Computed values

r2SCAN run on added Mg atom in a-Si4O5N2, charge +1, mean over cells' lowest sites (remark: this method missed its lab check; a learned potential made the glass) finished: minimum interatomic distance to Mg = 2.00 Å